Compound & Space group & Case & Method & Remark & Result \\
\hline
orthorhombic NiCoLa2 & Amm2 & - & r2SCAN & - & largest local moment 1.50 Bohr magnetons; saturation magnetization 0.00 T; absolute value of the spin polarization at EF 0.00 %; energy of the lowest non-ferromagnetic order relative to the ferromagnetic state -16 meV per magnetic atom \\
orthorhombic MoZn3N4 & Pmn21 & - & DD-r2SCANH with spin-orbit coupling & - & lowest direct band-to-band transition energy minus band gap in DD-r2SCANH 0.29 eV \\
cubic ZnNi2Ti3 & Fd-3m & - & r2SCAN & - & crystal density 6.43 g/cm³; E_hull (compound itself excluded from the hull) 51 meV/atom; atomization energy per atom 4.44 eV atom⁻¹; density of states at the Fermi energy 1.01 per eV per atom \\
tetragonal CdMgTe2 & P-4m2 & - & HSE06 & - & calculated Eg 2.37 eV \\
(111)-oriented orthorhombic Rh2CaB2 surface & Fddd & slab: large & RPBE & - & hydrogen adsorption energy calculated with the RPBE functional -0.61 eV; nitrogen adsorption energy calculated with the RPBE functional -1.04 eV; hydrogen adsorption energy minus nitrogen adsorption energy calculated with the RPBE functional 0.43 eV \\
rhombohedral SnMgCa2Te4 & R-3m & - & r2SCAN+rVV10 & - & ΔEf -1.25 eV atom⁻¹ \\
Co2Ru & Cmcm & - & r2SCAN & - & V/N 11.6 Å^3/atom \\
(10-10)-oriented hexagonal BiPtLi surface & P63/mmc & - & r2SCAN+rVV10 & - & work function φ 3.26 eV \\
tetragonal W2AcTlO8 & I-4 & point defect V_Tl⁰, Tl-rich & r2SCAN & - & energy of formation 2.61 eV \\
ThPt3 & Cmcm & - & r2SCAN & - & rigidity modulus 32 GPa; Young's modulus 91 GPa \\
monoclinic Rh4GeSbAs2 & Pm & - & r2SCAN+rVV10 & - & bulk modulus 172 GPa \\
trigonal Nb8Li5O16 & P-3m1 & - & PBEsol & - & V/N 10.7 Å^3/atom \\
rock-salt YAs & - & - & r2SCAN+rVV10 & - & rigidity modulus 58.8 GPa; Young's modulus 143 GPa \\
(210)-oriented orthorhombic Ga2CoMg surface & Pnma & nonmagnetic calculation & r2SCAN & - & specific surface energy 1.33 J/m2 \\
In3Bi & Pm-3m & (221) surface & r2SCAN+rVV10 & perhaps lowered by a distortion & specific surface energy 0.47 J/m2 \\
triclinic MoCd8Hg3AsTe8Se3 & P1 & - & r2SCAN+rVV10 & - & V/N 32.1 Å^3/atom \\